Simulation summary

At the r2SCAN ΔSCF level, a metal with a share of the trapped electrons at interstitial H (charge -1; with two electrons trapped on metals) in a-In–Ga–Zn–O with cation ratio In:Ga:Zn = 1:3:2 (remark: not checked against measurements; a learned potential made the glass; without the cell's charged background, about 0.2 eV higher per unit of positive charge; some sites may ionize in a larger cell; some sites include a lasting rearrangement of the glass; most sites are probably less stable than at charge +1) shows an In 3d ⟨ΔEb⟩ over 27 In sites (zero at the mean In binding energy of the film without defects) of -0.44 eV, a lowest In 3d binding energy shift among 27 In sites with respect to the In average in the defect-free film of -0.90 eV, a XPS binding-energy shift of In 3d from the indium average in the defect-free film (highest value among 27 sites where the probed atom is In) of 0.10 eV, an In 3d ⟨ΔEb⟩ over the 7 sites with bonds to 3 O (zero at the mean In binding energy of the film without defects) of -0.52 eV, an In 3d ⟨ΔEb⟩ over the 13 sites with bonds to 4 O (zero at the mean In binding energy of the film without defects) of -0.41 eV and an In 3d ⟨ΔEb⟩ over the 6 sites with bonds to 5 O (zero at the mean In binding energy of the film without defects) of -0.42 eV.
According to HSE06 ΔSCF on r2SCAN+rVV10 geometries, a surface Al atom (bonded to 3 O, and to O of the adsorbate; 1.5 Å below the adsorbate-free surface's top heavy atom) beside intact adsorbed Ti(OiPr)4 on am-Al2O3 with a surface OH concentration of 7.2 per nm² (adsorbate coverage of 0.45 per nm²) (remark: its lab check passed, but had no case like this; one small patch, and a learned potential made the glass; the surface is metastable, as it has a lower form; its calibration, in a metal, may not carry over; a bond of the surface opens) has an EB(Al 2p3/2) (adsorbate-free surface E_vac = 0, calibrated to one experimental line) of 79.57 eV.
According to HSE06, C on Si's site next to Ti on Si's site in β-Si3N4 (P63/m) (net spin 0 μB at charge -2 and 1 μB at charge -3, in a metastable form at charge -3) (remark: the spin is unsure; such values missed their lab check) has a reorganization energy in charge state -2, from the optimized geometry of charge state -3 of 0.74 eV, a Huang–Rhys factor in charge state -2, starting from the geometry of charge state -3 of 13, an energy of the effective phonon mode at charge -2, 1D configuration coordinate for the -2/-3 transition of 47 meV, a reorganization energy in charge state -3, from the optimized geometry of charge state -2 of 0.73 eV, a Huang–Rhys factor in charge state -3, starting from the geometry of charge state -2 of 13 and an energy of the effective phonon mode at charge -3, 1D configuration coordinate for the -2/-3 transition of 46 meV.
At the rev-vdW-DF2 level, an ordered monolayer of the phosphonic acid C8H19O3P (R-PO(OH)2 → RPO3* + H2, R = octyl) on pristine Ta(110) (coverage 5.21 molecules nm⁻², 2 per surface cell) (remark: this kind of calculation missed its lab check; such tilts were far too large) shows a tail tilt ⟨θ⟩ from the surface normal of 26.5 °.
According to harmonic transition-state theory on rev-vdW-DF2, Al(N(CH3)2)2F → Al(N(CH3)2)F + N(CH3)2 (all species adsorbed, Ni2Al3(10-11), Al termination) (remark: this method missed its lab check on barriers) has a log10(k1/s⁻¹), forward step, T = 200 °C of 4.4, a log10(k1/s⁻¹), forward step, T = 300 °C of 6.0, a log10(k1/s⁻¹), forward step, T = 400 °C of 7.2, a log10 of the reverse reaction rate per site in s⁻¹ at unit coverages and 300 °C of 7.4 and a log10 of the probability of reaction per surface impingement from the gas at 300 °C of 0.0.
At the PBEsol on HSE06 geometries level, the Ga–Cl complex (Ga_{Si}–Cl_{C}) in 4H-SiC (4H polytype, charge +1, spin 1/2, on the hexagonal site of C and the hexagonal site of Si, about Cs symmetry, nucleus: C with 4 Si at 1.88 to 1.90 Å, 4.39 Å from the atom with the most spin) shows a ¹³C isotropic hyperfine parameter a_iso of 16.8 MHz, a ¹³C anisotropic hyperfine parameter b (A∥ = a + 2b) of 1.64 MHz and a ∫(ρ↑ − ρ↓) dV over the atom's Voronoi cell of 0.016 electrons.
According to HSE06 on r2SCAN geometries, an O atom (bonded to 3 In; 3.54 Å from the defect) at interstitial H (charge -1; as H on metal; nearest metals Ga at 1.6 Å, Ga at 2.9 Å, In at 3.0 Å, Zn at 3.5 Å and Ga at 3.5 Å) in amorphous In-Ga-Zn oxide (In:Ga:Zn = 3:2:1) (remark: such values missed their lab check; a learned potential made the glass; usually not the lowest form at this charge) has a NQCC C_Q for ¹⁷O of 5.73 MHz.
At the rev-vdW-DF2 level, SiH4* → SiH3* + H* on F-precovered, Si-terminated NbSi2(10-12) (16.3 F/nm²) (supercell area of 1.53 nm²) (remark: this method missed its lab check on clean surfaces' barriers; the layer has a lower arrangement that the search missed; the surface itself rearranges; the layer rearranges into a higher form than its reference, and a lower one may exist; may include a further rebuilding of the surface) shows an apparent activation barrier, referenced to the gas-phase reactant of 1.36 eV.
According to B3LYP-D4/C-PCM with no outer waters, the aqueous species Zn(C3H4N2)2(OH)(H2O)2⁺ (trigonal bipyramidal, singlet, ligand bound by 2 ring N, protonated at ring N ×2; ligand, in any protonation state: pyrazole) has a shortest bond length from Zn to the ligand's ring N of 2.039 Å, a longest bond length from Zn to the ligand's ring N of 2.047 Å, a Zn–OH bond length of 1.913 angstrom, a shortest bond distance between zinc and an aqua ligand of 2.220 angstrom and a maximum Zn–O(water) bond length of 2.392 angstrom.
According to ωB97X-D3(BJ), the pre-reactive complex for gas-phase ligand exchange between SiH2ClCH3 and BH3 to form SiH3Cl and BH2CH3 (calculated as a singlet) has a Si–C separation for the bond that undergoes scission in the reaction of 1.85 angstrom, a silicon-carbon bond order from Mayer analysis for the bond that the reaction breaks of 1.17, a B–H separation for the bond that undergoes scission in the reaction of 1.23 angstrom, a boron-hydrogen bond order from Mayer analysis for the bond that the reaction breaks of 0.64, a d(Si–H) for the bond formed by the reaction of 1.88 angstrom and a Mayer bond order of the new Si–H bond made by the reaction of 0.30.
According to optB88-vdW on rev-vdW-DF2 geometries, an ordered monolayer of the alkene C14H28 (Ge-H* + R-CH=CH2 → Ge-CH2CH2R*, R = dodecyl) on (111)-oriented germanium passivated with one hydrogen atom on each topmost atom (remark: not checked against measurements; a small difference, which magnifies errors) has a differential reaction energy per molecule from 3.61 to 4.81 molecules/nm² (negative = favorable) of -3.0 eV.
At the r2SCAN+rVV10//rev-vdW-DF2 level, dissociation of adsorbed cyclo[C(CH2CH3)CH2CH2CH2CH2] into cyclo[C(CH2CH3)CH2CH2CH2CH]* and H* on Rh(100) (remark: the same calculation in rev-vdW-DF2 missed its lab check) shows an ETS − EIS, with the adsorbed reactant as initial state of 0.05 eV.
At the rev-vdW-DF2 level, chlorine occupying one selenium site in a single layer of 2H-WSe2 in vacuum with both in-plane lattice constants reduced by 2% (remark: not checked against measurements) shows a formation energy for charge state q = 0, with μ_Se from solid Se and the other species referenced to Cl2 gas of 0.97 eV.
According to HISS, Os replacing Mg in MgO (total magnetization (μB): 3 for q = +3, 2 for q = +2) (remark: this method missed its lab check) has an E(+3/+2) - E_VBM of 1.86 eV and an E_CBM - E(+3/+2) of 5.95 eV.
According to r2SCAN+rVV10//rev-vdW-DF2, the decomposition of AlH(CH3)2* to AlH(CH3)* + CH3* on Cl-covered Al/Sc-terminated Al3Sc(111) at 8.6 Cl/nm² (supercell area of 1.16 nm²) (remark: the same calculation in rev-vdW-DF2 missed its lab check on clean surfaces' barriers; any barrier to entering the layer is left out) has an apparent activation barrier, referenced to the gas-phase reactant of -0.28 eV.
According to B3LYP-D4/C-PCM, the third transition state in the aqueous cleavage of the Si-O bond of Si(OH)3-OH by HF2⁻ (4 further explicit waters, etchant at 1 mol/L, associative path; at this point: Si-O breaks) has a r(Si–O_leaving) of 2.309 angstrom and a magnitude of the imaginary frequency ν‡ of 105 cm^-1.